Calculated properties

| formula | space group | method | remark | mixing energy relative to Ti3TaC3 and Nb3TaC3 in the Cmcm structure [meV per atom] |
|---|---|---|---|---|
| C6 Nb1 Ta2 Ti5 | Amm2 | MS0 | doubtful: it includes the strain energy of another functional's geometry | -17.21 |